{"formula": "BeH2", "sg": "I-42d", "case": "-3.6% uniaxial strain along [100]", "xc": "mBJ", "computed band gap Eg [eV]": 6.69}
{"formula": "Nb5Ti", "sg": "C2/m", "xc": "HSE06 hybrid DFT", "computed band gap Eg [eV]": 0.00}